Simulation summary

In2AlP3 in Pm, Ge substituting for Al (site 2 of 2), 1 in 4 by DFT (LDA) (remark: doubtful: it includes the strain energy of another functional's geometry) → substitution energy 1.78 eV
Ta9Co2S6 in P-62m, Ni substitutional on Co (NiCo), 1 out of 4 by r²SCAN+rVV10 → substitution energy -0.24 eV
ordered Ga0.5Al0.5Te0.5S0.5 in P3m1, Sb substitutional on Te (SbTe), 1 out of 9 by BEEF-vdW → substitution energy 1.17 eV
α-LaB3O6, Se substitutional on O (SeO) (site 1 of 3), 1 out of 36 by DFT (LDA) (remark: doubtful: it includes the strain energy of another functional's geometry) → substitution energy 6.49 eV
PbTiO3 in C2/c, Ge substitutional on Pb (GePb) (site 2 of 2), 1 out of 8 by hybrid DFT (HSE06) (remark: doubtful: it includes the strain energy of another functional's geometry) → substitution energy 0.25 eV
CaHfGeO5 in C2/c, Cl substituting for O (site 1 of 3), 1 in 20 by DFT (r2SCAN) → substitution energy 4.54 eV
ordered GaP0.125As0.875 in I-42m, Pb substitutional on Ga (PbGa) (next to 3 As and 1 P), 1 out of 16 by SCAN+rVV10 (remark: doubtful: it includes the strain energy of another functional's geometry) → substitution energy 1.89 eV
Zr5TiN6 in P-3m1, Sn substitutional on Ti (SnTi), 1 out of 4 by DFT-PBEsol → substitution energy 6.22 eV
Sn6Ge3Si5 in Cm, Al substituting for Sn (site 3 of 6), 1 in 18 by SOGGA (remark: doubtful: it includes the strain energy of another functional's geometry) → substitution energy 0.11 eV
C49 ZrSi2, Mn substitutional on Si (MnSi) (next to 2 Si and 6 Zr), 1 out of 36 by AM05 (remark: doubtful: it includes the strain energy of another functional's geometry) → substitution energy 1.52 eV
awaruite (Ni3Fe), Au substitutional on Ni (AuNi), 1 out of 24 by r²SCAN+rVV10 → substitution energy 0.88 eV
chalcopyrite AgInSe2, Mo substitutional on In (MoIn), 1 out of 8 by BLYP (remark: doubtful: it includes the strain energy of another functional's geometry) → substitution energy 1.87 eV
CaB12Sn in Fm-3m, Al substitutional on B (AlB), 1 out of 48 by hybrid DFT (HSE06) (remark: doubtful: the cell isn't fully relaxed) → substitution energy 3.32 eV
TaWMo3N5 in P3m1, Hf substitutional on W (HfW), 1 out of 4 by hybrid DFT (HSE06) (remark: doubtful: the cell isn't fully relaxed) → substitution energy -3.84 eV
Ta3Ni in Pm-3n, Co substitutional on Ni (CoNi), 1 out of 8 by PET-OMat-S (machine-learned potential) → substitution energy 0.02 eV
W2SnS4Se2 in P1, As substitutional on S (AsS) (site 4 of 4), 1 out of 16 by rVV10 → substitution energy 1.23 eV
Pt3Se4Te2 in R3, As substituting for Te (site 2 of 2), 1 in 8 by DFT (LDA) (remark: doubtful: it includes the strain energy of another functional's geometry) → substitution energy 0.04 eV
ZnTe in F-43m, Sc substituting for Zn, 1 in 16 by DFT (r2SCAN) → substitution energy -0.20 eV
palmierite-type Ba3Nb2O8, Sr substitutional on Ba (SrBa) (4-fold site), 1 out of 6 by DFT (r2SCAN) → substitution energy 0.17 eV
Sc2WBiO8 in Cmmm, N substitutional on O (NO) (next to 2 Sc and 1 W), 1 out of 16 by hybrid DFT (HSE06) → substitution energy 4.90 eV
In2Al2As3Sb in P3m1, Te substituting for Sb, 1 in 4 by DFT (LDA) (remark: doubtful: it includes the strain energy of another functional's geometry) → substitution energy 0.14 eV
La6As2P3Se in P-1, Si substituting for As, 1 in 6 by DFT (r2SCAN) → substitution energy 2.48 eV
Y2PdCu3Ga4 in C222, Si substitutional on Ga (SiGa) (site 3 of 3), 1 out of 12 by PET-OMat-S (machine-learned potential) → substitution energy -0.47 eV
L12 TiPd3 in Pm-3m, Cd substituting for Pd, 1 in 24 by hybrid DFT (HSE06) → substitution energy 1.96 eV
OsCl4 in Cmmm, Sb substitutional on Os (SbOs), 1 out of 6 by r²SCAN+rVV10 → substitution energy -1.03 eV
SrMg11Pt in C2/m, Ba substitutional on Sr (BaSr), 1 out of 4 by hybrid DFT (HSE06) → substitution energy -0.01 eV
wurtz-stannite Ag2CdSiS4, Cu substitutional on Cd (CuCd), 1 out of 4 by SCAN+rVV10 (remark: doubtful: it includes the strain energy of another functional's geometry) → substitution energy 1.37 eV
Ta4Cr3 in Cmmm, W substitutional on Ta (WTa) (15-fold site), 1 out of 16 by DFT (r2SCAN) → substitution energy 0.43 eV
FeAlGe in P42/mmc, Co substitutional on Fe (CoFe), 1 out of 8 by DFT-PBEsol → substitution energy -0.21 eV
Y3ZrRh4 in P4/mmm, Sr substituting for Y (14-fold site), 1 in 12 by r²SCAN+rVV10+SOC → substitution energy 1.48 eV
Fe3PtPdNi3 in P4mm, Cu substitutional on Pd (CuPd), 1 out of 4 by hybrid DFT (HSE06) (remark: doubtful: it includes the strain energy of another functional's geometry) → substitution energy 0.88 eV
LaCuHf2N4 in Cmcm, Ba substitutional on La (BaLa), 1 out of 6 by DFT-PBEsol → substitution energy 2.51 eV